First-principles data

Formula	Symmetry	Case	Theory	Remark	Result
Co	P63/mmc, #194	free-standing (0001) slab, 1.19 nm thick,, 6 atomic layers, with 9.6 H atoms/nm² adsorbed in an ordered layer on the top face	RPBE on rescaled PBEsol geometries	-	N(EF) per atom of the conductor 0.975 states/(eV atom)
Ti	P63/mmc, #194	free-standing (0001) slab, 0.46 nm thick,, 2 atomic layers	PBEsol on rescaled r2SCAN geometries	-	DOS at EF 2.58 states/(eV atom)
Al3Os2	I4/mmm, #139	free-standing (110) slab, 1.1 nm thick,, 5 atomic layers	PBEsol + non-self-consistent spin-orbit coupling on rescaled r2SCAN geometries	-	DOS at EF 0.755 states/(eV atom)
Al3Ru2	I4/mmm, #139	free-standing (110) slab, 0.65 nm thick,, 3 atomic layers	PBEsol + non-self-consistent spin-orbit coupling on rescaled r2SCAN geometries	-	DOS at EF 0.578 states/(eV atom)
Mo	Im-3m	free-standing 0.42 nm diameter [110] nanowire, 4 atoms per repeat	PBEsol + non-self-consistent spin-orbit coupling on rescaled r2SCAN geometries	-	DOS at EF 0.978 states/(eV atom)
Ta	Im-3m, #229	randomly distributed substitutional Zn on Ta sites, 12.0 per 100 lattice sites	DFT (PBEsol)	-	DOS at EF 1.0 states/(eV atom)
amorphous Ru36Al24O40 (a-Ru36Al24O40)	-	melt-quenched	DFT (PBEsol)	its elements have begun to separate, so it may depend on the cell's size; a learned potential made the glass	DOS at EF 0.43 states/(eV atom)
NbSi2	P6222, #180	free-standing (0001) slab, 2.2 nm thick,, 10 atomic layers	PBEsol on rescaled r2SCAN geometries	-	DOS at EF 0.552 states/(eV atom)
AlRu	Pm-3m, #221	random distribution of interstitial boron, 2.8 per 100 lattice sites	r2SCAN on PBEsol geometries	-	DOS at EF 0.69 states/(eV atom)
TaP	I41md, #109	freestanding NW (wire axis ∥ [110], D = 1.57 nm), 58 atoms per repeat, as Ta29P29	RPBE on rescaled r2SCAN geometries	partly reconstructed from the ideal cut	DOS at EF 0.464 states/(eV atom)
AlSc	Pm-3m, #221	free-standing (100) slab, 1.18 nm thick,, 7 atomic layers, both faces Al-terminated	PBEsol on rescaled r2SCAN geometries	-	DOS at EF 0.349 states/(eV atom)
OsAl	Pm-3m	free-standing 0.99 nm diameter [110] nanowire, 24 atoms per repeat, as Al12Os12	PBEsol on rescaled r2SCAN geometries	partly reconstructed from the ideal cut	DOS at EF 0.303 states/(eV atom)
Rh	Fm-3m	randomly placed In atoms on Rh sites, 2.9 per 100 lattice sites	r2SCAN on PBEsol geometries	-	DOS at EF 1.2 states/(eV atom)
AlMo3	Pm-3n, #223	freestanding NW (wire axis ∥ [110], D = 0.81 nm), 24 atoms per repeat, as Al6Mo18	RPBE on rescaled r2SCAN geometries	functionals differ widely on its moments; its moments gain little, and may vanish with more k-points	DOS at EF 1.06 states/(eV atom)
HfAl3	I4/mmm, #139	freestanding NW (wire axis ∥ [110], D = 0.97 nm), D022 structure, 24 atoms per repeat, as Al18Hf6	RPBE on rescaled r2SCAN geometries	-	DOS at EF 0.611 states/(eV atom)
AlNi	Pm-3m, #221	randomly distributed substitutional Ti on Al sites, 11.8 per 100 lattice sites, or 24% of the Al sites	LDA on PBEsol geometries	-	DOS at EF 0.50 states/(eV atom)
Al2Cu	I4/mcm, #140	randomly distributed substitutional Pt on Cu sites, 11.9 per 100 lattice sites, or 36% of the Cu sites	LDA on PBEsol geometries	-	DOS at EF 0.36 states/(eV atom)
Nb	Im-3m, #229	random distribution of interstitial carbon, 6.0 per 100 lattice sites	LDA on PBEsol geometries	-	DOS at EF 1.2 states/(eV atom)